Computed values

With BEEF-vdW, we obtain for intermetallic NiSc (Cmcm, orthorhombic) (remark: without LO-TO splitting) a highest optical phonon frequency at Γ of 236 cm-1.
Calculations on Au3AlRh2S6 (gold aluminum rhodium sulfide) (C2/m, monoclinic) with DSH yield a calculated energy band gap of 2.13 eV.
Calculations on intermetallic PtPdNi2 (Cmmm, orthorhombic) with HSE yield a calculated energy band gap of 0.00 eV.
With TPSS, we obtain for ordered Ga0.25Al0.75Sb0.25As0.75 (R3m, rhombohedral) (remark: doubtful: it includes the strain energy of another functional's geometry) a formation enthalpy of -0.36 eV atom⁻¹.
Calculations on intermetallic SrLaPt2Zn2 (P-3m1, trigonal) with LDA yield an average volume per atom of 21.5 Å³/atom.
With AM05, we obtain for CrHfAs2 (P-3m1) (+2% biaxial strain in the (0001) plane) an electronic density of states near the Fermi level (within about 0.4 eV) of 0.512 states/eV per atom and a largest local spin magnetic moment μ_spin of 2.838 μB.
Calculations on Ba2Cu2STeSe (Cm) (+2% biaxial strain in the (001) plane) with HSE yield a lowest optical phonon frequency at Γ (imaginary shown as negative) of 45.56 cm-1.
As measured, unstrained CdSe (zincblende, F-43m) has a density of 5.74 g/cm³ (300 K). With HSE, we obtain for zincblende CdSe (-2% (110) biaxial strain) a crystal density of 5.597 g/cm³, an average nearest-neighbour interatomic distance of 2.638 Å, a shortest Cd–X distance (X in the first shell) of 2.638 Å, a distance from cadmium to the furthest atom in its first coordination sphere of 2.649 Å and an out-of-plane strain normal to (110) of 1.988 %.